Simulation summary

When Mg replacing La in barium lanthanum ruthenium oxide Ba2LaRuO6 (space group P-1) (1 of 4 replaced) is calculated with vdW-DF-C09 (remark: not the ground state), the total magnetic moment per cell is 10.91 Bohr magnetons.
We ran hybrid DFT (HSE06) on a (001) slab of AsPRh (space group P2_1/c) (5.5 Å thick film) and found that its vacuum work function is 5.01 eV.
When a neutral Na-site vacancy (site 1 of 2) in potassium sodium scandium iodide KNa2ScI6 (space group R3) (30 atoms/cell) is calculated with r2SCAN+D3(BJ), the total magnetic moment per cell is 1 Bohr magnetons and the largest local magnetic moment (spin contribution) is 0.171 Bohr magnetons.
When As substituting for W in D019 WIr3 (space group P63/mmc) (1 in 6) is calculated with MS1, the D(E) averaged from about 0.4 eV below to about 0.4 eV above EF is 0.534 states/eV per atom.
When Sr replacing Hf in B1 CHf (1 of 16 replaced) is calculated with DFT (PBEsol), the D(E) averaged from about 0.4 eV below to about 0.4 eV above EF is 0.222 states/eV per atom.
We ran DFT (r2SCAN) on a neutral Pd-site vacancy in InPd2RhSn2Y3 (space group Cm) (27 atoms/cell) and found that its D(E) averaged from about 0.4 eV below to about 0.4 eV above EF is 0.505 states/eV per atom.
When O replacing C (next to 2 Hf and 4 Ti) in C2Hf2N3Ti3 (space group C2) (1 of 10 replaced) is calculated with DFT (r2SCAN), the D(E) averaged from about 0.4 eV below to about 0.4 eV above EF is 0.350 states/eV per atom.
When Al replacing Sn (site 1 of 2) in intermetallic Ba2AuSn3 (space group Fmmm) (1 of 12 replaced) is calculated with DFT (r2SCAN), the lattice parameter a is 9.551 Å, the unit-cell edge length b is 10.14 Å, the cell parameter along the c axis is 16.57 Å, the average nearest-neighbor distance at the 3-coordinate dopant site is 2.619 Å and the ΔV/V (per-atom volumes) is -1.170 %.
When a (110) thin film of intermetallic FePd2Zn (about 8 Å thick, with indium in place of the outermost zinc) is calculated with TM, the magnetization M is 0.84 μB per atom.
When AgBr2Cl2Cs2Li (space group Pmm2) is calculated with rVV10, the harmonic mean of the directional hole effective masses is 1.430 m0.
When S replacing O in H4CdCN2OCl2 (space group P-1) (1 of 4 replaced) is calculated with rVV10, the average distance from the dopant site to its nearest neighbor is 1.732 Å and the ΔV/V (per-atom volumes) is 3.305 %.
When Cd replacing In (site 3 of 3) in intermetallic Ba2Mg3In4Al (space group P-4m2) (1 of 16 replaced) is calculated with DFT (r2SCAN), the D(E) averaged from about 0.4 eV below to about 0.4 eV above EF is 0.424 states/eV per atom.